When a Hg substitutional on Cd (HgCd) in Rb2CaCdF6 (space group Fm-3m) (1 in 4) is calculated with HSE06, the calculated widest gap near the Fermi level is 5.783 eV and the calculated gap between filled and empty levels is 5.783 eV.
When a Ga substitutional on Ge (GaGe) in BeHgGeSe4 (space group I-4) (1 in 5) is calculated with AM05, the calculated widest gap near the Fermi level is 0.865 eV and the calculated gap between filled and empty levels is 0.000 eV.
When ordered Ba0.75Ca0.25Se (space group Cmmm) is calculated with HSE06, the calculated widest gap near the Fermi level is 2.762 eV and the calculated gap between filled and empty levels is 2.762 eV.
When MgZn3STe3 (space group Amm2) is calculated with r2SCAN+D3(BJ), the calculated widest gap near the Fermi level is 0.980 eV and the calculated gap between filled and empty levels is 0.980 eV.
We ran HSE06 on Tl substituting for In (site 2 of 2) in KInBr3 (space group P-3) (1 in 8) and found that its calculated widest gap near the Fermi level is 2.951 eV and its calculated gap between filled and empty levels is 2.951 eV.
When Hf substituting for Ta in Ta2W2O11 (space group R-3m) (1 in 4) is calculated with rVV10, the calculated widest gap near the Fermi level is 2.669 eV and the calculated gap between filled and empty levels is 0.000 eV.
We ran HSE06 on a neutral missing Rh atom (VRh) in layered LiRhO2 (space group R-3m) (28-atom cell) and found that its calculated widest gap near the Fermi level is 1.879 eV, its calculated gap between filled and empty levels is 0.952 eV, its net spin moment of the cell is 3 μB and its largest spin moment on one atom is 0.266 μB.
We ran PBEsol+U on a Zn substitutional on In (ZnIn) in wolframite indium tantalate (space group P2/c) (25% Zn) and found that its calculated widest gap near the Fermi level is 3.651 eV and its calculated gap between filled and empty levels is 0.000 eV.